formula, symmetry, case, method, remark, result
strontium silver sulfide (SrAg₂S₂), I4₁/amd, +2% axial strain along [110] at fixed cross-section, PET-OMat-S (machine-learned potential), -, lowest optical phonon at the zone centre (negative if imaginary) 25.29 cm⁻¹
CsPdBr3, C2/m, +1.5% biaxial strain in the (100) plane, GGA-PBEsol, -, lowest optical phonon at the zone centre (negative if imaginary) 19.68 cm⁻¹
B₂GaN₂P, I-4m2, at a pressure of 3 GPa, GGA-PBEsol, -, lowest optical phonon at the zone centre (negative if imaginary) 221.5 cm⁻¹; mean lattice thermal conductivity at 300 K 61.15 W/(m K); lattice thermal conductivity across the c axis at 300 K 72.17 W/(m K); mean lattice thermal conductivity at 300 K with a single isotope of each element 65.36 W/(m K)
lithium tantalum oxide (Li₇TaO₆), R3, "(11-20) biaxial strain, ε = -0.75%", r²SCAN, -, lowest optical phonon at the zone centre (negative if imaginary) 185.8 cm⁻¹; mean electronic relative permittivity 3.239; long-wavelength refractive index (mean over directions) 1.800
magnesium zinc telluride (MgZn₂Te₃), Imm2, -, GGA-PBEsol, -, lowest optical phonon at the zone centre (negative if imaginary) 48.75 cm⁻¹
Be3ZnS3Se, P3m1, -, r²SCAN, -, lowest optical phonon at the zone centre (negative if imaginary) 78.54 cm⁻¹
Ag₂AsS₃, Imm2, "(100) biaxial strain, ε = -3%", HSE, doubtful: it relaxed to a cell whose proportions differ from the given one's by over 8%, lowest optical phonon at the zone centre (negative if imaginary) 40.12 cm⁻¹
LaAlSe2, Pmn21, -, r²SCAN, -, lowest optical phonon at the zone centre (negative if imaginary) 57.32 cm⁻¹
zinc zirconium fluoride (ZnZrF₆), R-3, -, GGA-PBEsol, -, lowest optical phonon at the zone centre (negative if imaginary) 31.29 cm⁻¹; mean electronic relative permittivity 2.248; long-wavelength refractive index (mean over directions) 1.499; birefringence (extraordinary less ordinary index) 0.002
CdOSrTe, P6₃mc, -, HSE, -, lowest optical phonon at the zone centre (negative if imaginary) 36.73 cm⁻¹
copper cadmium zinc telluride (Cu₃CdZn₂Te₆), P3m1, -, r²SCAN, -, lowest optical phonon at the zone centre (negative if imaginary) 19.50 cm⁻¹
manganese iron boride (MnFeB₂), Amm2, "(001) biaxial strain, ε = +1.5%", GGA-PBEsol, -, lowest optical phonon at the zone centre (negative if imaginary) 246.4 cm⁻¹
ordered Ga₀.₇₅Al₀.₂₅Sb, Cm, -, MACE-MPA-0 (machine-learned potential), -, lowest optical phonon at the zone centre (negative if imaginary) 35.31 cm⁻¹
BiMg₄P₂Rb, R-3m, -, r²SCAN, -, lowest optical phonon at the zone centre (negative if imaginary) 54.86 cm⁻¹
Bi₂O₂Se, I4/mmm, +1.5% shear deformation between [001] and [110], PBE0, -, lowest optical phonon at the zone centre (negative if imaginary) 22.36 cm⁻¹
potassium magnesium lead telluride (K₂MgPbTe₄), I-42m, -, vdW-DF2, -, lowest optical phonon at the zone centre (negative if imaginary) 36.87 cm⁻¹
Sc2Fe3Ir, R-3m, -, SevenNet-l3i5 (machine-learned potential), -, lowest optical phonon at the zone centre (negative if imaginary) 93.72 cm⁻¹
Pd2CuSn4, R-3m, -, PET-OMAD-S (machine-learned potential), -, lowest optical phonon at the zone centre (negative if imaginary) 58.20 cm⁻¹
NaInP2Se3S3, P1, -, rVV10, -, lowest optical phonon at the zone centre (negative if imaginary) 33.69 cm⁻¹
CCuNS, P6₃mc, -, vdW-DF2, -, lowest optical phonon at the zone centre (negative if imaginary) 30.74 cm⁻¹
B2 InRh, -, "(110) biaxial strain, ε = +0.8%", HISS, -, lowest optical phonon at the zone centre (negative if imaginary) 168.2 cm⁻¹
sodium silver selenide (NaAgSe), Cmme, -, GGA-PBEsol, -, lowest optical phonon at the zone centre (negative if imaginary) 38.95 cm⁻¹; mean electronic relative permittivity 4.961; long-wavelength refractive index (mean over directions) 2.227
intermetallic LuScTi₄Co₆, I4/mmm, at a pressure of 2.5 GPa, MACE-MPA-0 (machine-learned potential), -, lowest optical phonon at the zone centre (negative if imaginary) 76.93 cm⁻¹
BIn₄Sb₅, Imm2, "+1% equibiaxial strain in (001), other strain components zero", r²SCAN, -, lowest optical phonon at the zone centre (negative if imaginary) 37.07 cm⁻¹
β-Sn, I41/amd, "+1.5% uniaxial strain along [100], other dimensions held", r²SCAN, -, lowest optical phonon at the zone centre (negative if imaginary) 46.73 cm⁻¹
rubidium tin arsenide (RbSnAs), P3m1, -, HSE, -, lowest optical phonon at the zone centre (negative if imaginary) 63.39 cm⁻¹
As₂Ga₄PSb, I-4, -, GFN1-xTB (tight binding), -, lowest optical phonon at the zone centre (negative if imaginary) 55.38 cm⁻¹
CGeSi₆Sn₄, C2, "+2.4% equibiaxial strain in (001), other strain components zero", PET-MAD-S 1.6 (machine-learned potential), -, lowest optical phonon at the zone centre (negative if imaginary) 80.83 cm⁻¹
potassium lithium gallium sulfide (KLiGa₂S₄), I-4, -, r²SCAN, -, lowest optical phonon at the zone centre (negative if imaginary) 87.62 cm⁻¹; mean electronic relative permittivity 4.439; long-wavelength refractive index (mean over directions) 2.107; birefringence (extraordinary less ordinary index) -0.053
yttrium cobalt rhodium germanide (Y₂Co₂RhGe), C2/m, -, PET-OMat-S (machine-learned potential), -, lowest optical phonon at the zone centre (negative if imaginary) 64.59 cm⁻¹
iridium nickel zinc boride (IrNi₂ZnB), P4/mmm, -, PET-OMat-S (machine-learned potential), -, lowest optical phonon at the zone centre (negative if imaginary) 84.41 cm⁻¹
MgBe7S5Se3, P3m1, -, GGA-PBEsol, -, lowest optical phonon at the zone centre (negative if imaginary) 40.35 cm⁻¹; mean electronic relative permittivity 5.538; long-wavelength refractive index (mean over directions) 2.353; birefringence (extraordinary less ordinary index) 0.008